First-principles data

(0001) GaN capped with Al2SiO5, N atom (bonded to 1 Ge at 1.90 Å and 3 Ga at 1.98 to 2.00 Å; bonded to the added Ge; 1.5 Å into the GaN from the interface at the Ga face (0001) of GaN) at a Ga dangling bond (backed by three N) with Ge in place of the Ga (charge +1; spin moment 1 μB; 0.9 Å into the GaN from the interface at the Ga face (0001) of GaN) in a stack by PBEsol ΔSCF on HSE06 geometries (remark: atoms' shifts narrowly missed their lab check; one small model of the interface) -> initial-state (IS) core-level shift ΔEIS of N 1s, with the mean binding energy inside the defect-free GaN taken as zero 0.88 eV, core-hole relaxation part of the N 1s chemical shift with respect to the mean line inside the defect-free GaN -0.09 eV